| crystal | symmetry | case | theory | remark | substitution energy [eV] |
|---|---|---|---|---|---|
| Ta₃WCu₄Al₄ | #8 | Ta-site Nb (next to 7 Al, 5 Cu, 1 Ta and 3 W), substituted fraction x = 1/9 | r²SCAN+SOC | doubtful: it includes the strain energy of another functional's geometry | -0.1 |
| PdAu₄Ag₄ | #139 | Ag-site Pt, substituted fraction x = 1/12 | PBEsol | - | 0.2 |
| TiNbGe | #139 | Nb-site W, substituted fraction x = 1/10 | r²SCAN | - | 0.5 |
| hafnium oxide (HfO₂) | #137 | Hf-site Te, substituted fraction x = 1/16 | HSE06 | - | 9.4 |
| TaNb₅C₆ | #164 | C-site Si (site 3 of 3), substituted fraction x = 1/24 | PBEsol | - | 3.0 |
| HfTa₅C₆ | #164 | Hf-site W, substituted fraction x = 1/4 | PET-OMAD-S (machine-learned potential) | - | 2.7 |
| NbW₂Ge₂Si₄ | #42 | Nb-site Hf, substituted fraction x = 1/4 | PBEsol | doubtful | 0.2 |
| CaY3 | P-6m2 | Zr substituting for Y (next to 12 Y), 1 in 27 | HSE06 | - | 0.3 |
| SrAg₂S₂ | #70 | Sr-site Na, substituted fraction x = 1/6 | PET-OMat-S (machine-learned potential) | - | 2.7 |
| hexagonal vanadium diboride | - | vanadium-site Mo, substituted fraction x = 1/8 | HSE06 | - | 1.6 |
| Ca₃SiO | #74 | Si-site Te, substituted fraction x = 1/6 | r²SCAN+D3(BJ) | doubtful: it includes the strain energy of another functional's geometry | -0.5 |
| Co₂AlSi₂ | #164 | Al-site In, substituted fraction x = 1/9 | PBEsol | - | 2.1 |
| cubic trivanadium silicide | - | vanadium-site Ni, substituted fraction x = 1/24 | r²SCAN | - | -0.3 |
| In₃N₂As | #156 | In-site Sn (site 1 of 6), substituted fraction x = 1/18 | PBEsol | - | 0.3 |
| TiS2 | I41/amd | Te substituting for Ti, 1 in 8 | SevenNet-0+D3(BJ) (machine-learned potential) | - | 4.1 |
| rocksalt hafnium nitride | - | Hf-site Zr, substituted fraction x = 1/27 | HSE06 | - | -0.2 |
| Ca₂Zn₃Ga₄Si | #21 | Ga-site Li (site 2 of 3), substituted fraction x = 1/12 | r²SCAN | - | 0.2 |
| tungsten (W) | - | substitutional Cd, substituted fraction x = 1/32 | HSE06 | doubtful: it includes the strain energy of another functional's geometry | 2.5 |
| Ru₂O₅ | #15 | O-site P (site 2 of 3), substituted fraction x = 1/20 | BLYP | doubtful: it includes the strain energy of another functional's geometry | 0.2 |
| Y₆RuIn₂ | #157 | In-site Ge, substituted fraction x = 1/6 | r²SCAN | - | -1.0 |
| KAuSe | #63 | Au-site Zn, substituted fraction x = 1/8 | AM05 | doubtful: it includes the strain energy of another functional's geometry | 1.1 |
| ε-dititanium nitride | #136 | Ti-site Cd, substituted fraction x = 1/16 | HSE06 | - | 4.4 |
| Ca2Pd4Ge3Si | C222 | Zr substituting for Ca, 1 in 6 | r²SCAN | doubtful | 0.8 |
| Cu₂RhSe₄ | #10 | Se-site P (next to 2 Cu and 2 Rh), substituted fraction x = 1/16 | r²SCAN | - | 0.6 |
| Ta₃Nb₃AsP₅ | #1 | Ta-site Hf (next to 4 As and 2 P), substituted fraction x = 1/12 | PET-MAD-S 1.6 (machine-learned potential) | - | -0.7 |
| rhombohedral Bi | R-3m | Pb substituting for Bi, 1 in 32 | HSE06 | doubtful: it includes the strain energy of another functional's geometry | 0.3 |
| palladium silicide (Pd₂Si) | #157 | Si-site Re (site 2 of 2), substituted fraction x = 1/9 | revTPSS | doubtful: it includes the strain energy of another functional's geometry | 4.1 |
| Al₆NAsSb₄ | #5 | Sb-site Se (site 1 of 4), substituted fraction x = 1/16 | WC | doubtful: it includes the strain energy of another functional's geometry | -1.4 |
| Y2IrPt3Al4 | P-4m2 | Ga substituting for Al (site 1 of 3), 1 in 16 | BEEF-vdW | doubtful: it includes the strain energy of another functional's geometry | 0.5 |
| spinel zinc gallate | #227 | Zn-site C, substituted fraction x = 1/4 | r²SCAN+rVV10 | - | 6.5 |
| MgSc₂TaN₄ | #10 | Ta-site Mo, substituted fraction x = 1/4 | r²SCAN+SOC | doubtful: it includes the strain energy of another functional's geometry | 2.1 |
| Nb3Ir | Pm-3n | Mg substituting for Ir, 1 in 8 | PBEsol | - | 2.8 |